Crystal; System; Method; Remark; Result
clean Mo(110) surface; "reaction C5H7O2* + H2O → Hacac + OH* at a full inhibitor layer of acetylacetone (enol) (bound by Hacac → C5H7O2* + ½ H2; 3.3 per nm²), 1.54 nm² supercell"; optB88-vdW//r2SCAN+rVV10; "r2SCAN+rVV10 missed its lab check on layers' densities and losses; the reference surface relaxed to a lower form"; "reaction energy to the adsorbed products, relative to the separated reactants 0.18 eV; reaction energy to the fully separated products, referenced to the separated reactants 1.57 eV; reaction energy including product desorption, relative to the separated reactants, with the surface annealed 0.86 eV; energy required to desorb the gaseous product 1.40 eV"
splitting of CH3NC(CH2)NCH* into co-products CH3NCCH2* and HCN* on the (10-11) face of ruthenium; -; r2SCAN+rVV10//rev-vdW-DF2; not checked against measurements; reaction energy E_rxn, non-interacting separate adsorbates -0.99 eV
OH-terminated amorphous SiO2 (4.1 OH nm⁻²); "reaction [C4H7O2]* + MoCl5 → Cl* + [C4H7O2]MoCl4 at a full inhibitor layer of butanoic acid (bound by nPrCOOH + OH* → C4H7O2* + H2O; 3.4 per nm²), 1.45 nm² supercell"; HSE06-D3(BJ)//r2SCAN+rVV10; "not checked against measurements; one patch of a glass that a learned potential made; the separated products may be too high; the slab has a lower form"; reaction energy to the fully separated products, referenced to the separated reactants 0.17 eV
the reaction CHC(O)CCO* → CHC(C)O* + CO* on Ir(211); -; r2SCAN+rVV10//rev-vdW-DF2; not checked against measurements; reaction energy E_rxn, non-interacting separate adsorbates -1.87 eV